Calculations on NiAu5Sn6 (R-3) with DFT (r2SCAN) yield a formation enthalpy of -0.1 eV per atom.
Calculations on ordered In0.25Al0.75P0.75As0.25 (#6) with r²SCAN+SOC yield a formation enthalpy of -0.6 eV per atom.